Calculated properties

With DFT-r2SCAN, we obtain for V4SiC2 [Cmcm] an interband ε2 (0.5 eV) of 95, an interband ε2 (0.75 eV) of 50, an interband ε2 (1 eV) of 33, an interband ε2 (1.25 eV) of 36, an interband ε2 (1.5 eV) of 36 and an interband ε2 (2 eV) of 22. Calculations on IrSn [P6/mmm] with DFT-r2SCAN yield an interband ε2 (0.5 eV) of 8.4, an interband ε2 (0.75 eV) of 9.7, an interband ε2 (1 eV) of 9.2, an interband ε2 (1.25 eV) of 8.7, an interband ε2 (1.5 eV) of 7.5 and an interband ε2 (2 eV) of 11. With r²SCAN+rVV10, we obtain for Ba₈Pd₃Pt [R3̄m] an interband ε2 (0.5 eV) of 37, an interband ε2 (0.75 eV) of 23, an interband ε2 (1 eV) of 18, an interband ε2 (1.25 eV) of 14, an interband ε2 (1.5 eV) of 11 and an interband ε2 (2 eV) of 10. With r²SCAN+rVV10, we obtain for Ta₂CTe₂ [P3̄m1] an interband ε2 (3 eV) of 14 and an interband ε2 (5 eV) of 9.7. Calculations on La₂Ni₃As₄ [P4̄m2] with DFT-r2SCAN yield an interband ε2 (0.5 eV) of 32, an interband ε2 (0.75 eV) of 28, an interband ε2 (1 eV) of 25, an interband ε2 (1.25 eV) of 19, an interband ε2 (1.5 eV) of 20 and an interband ε2 (2 eV) of 14. With DFT-r2SCAN, we obtain for TaP [I4₁md] an interband ε2 (3 eV) of 15 and an interband ε2 (5 eV) of 14. Calculations on Ag₆InBi [Pmm2] with DFT-r2SCAN yield an interband ε2 (0.5 eV) of 65, an interband ε2 (0.75 eV) of 40, an interband ε2 (1 eV) of 34, an interband ε2 (1.25 eV) of 43, an interband ε2 (1.5 eV) of 40 and an interband ε2 (2 eV) of 19. Calculations on Sr₂PtGa₃ [Fmmm] with DFT-r2SCAN yield an interband ε2 (3 eV) of 4.2 and an interband ε2 (5 eV) of 4.6.